LiH2PO3S (space group Cm) / r2SCAN meta-GGA / ΔHf -1.6 eV atom⁻¹
intermetallic TiWCoCu (space group Pmmm, no. 47) / r2SCAN meta-GGA / ΔHf 0.1 eV atom⁻¹
Al₂SnTe (aluminum tin telluride) (space group I4̄2d, no. 122) / SCAN (remark: doubtful: it includes the strain energy of another functional's geometry) / ΔHf -0.1 eV atom⁻¹
Ge₂BiGaTe₅ (space group Cm, no. 8) / LAK (remark: doubtful: it includes the strain energy of another functional's geometry) / ΔHf 0.0 eV atom⁻¹
intermetallic ZrTaWMo (space group Pm, no. 6) / HSE06 hybrid DFT (remark: doubtful: it includes the strain energy of another functional's geometry) / ΔHf 0.1 eV atom⁻¹
ZrTiGe (zirconium titanium germanide) (space group I4/mmm, no. 139) / DFT (PBEsol) / ΔHf -0.8 eV atom⁻¹
intermetallic ZrTa₂Nb₃ (space group P4/mmm, no. 123) / HSE06 hybrid DFT / ΔHf 0.1 eV atom⁻¹
La₂SbSe (space group R3̄m, no. 166) / r²SCAN+D3(BJ)-ATM / ΔHf -1.9 eV atom⁻¹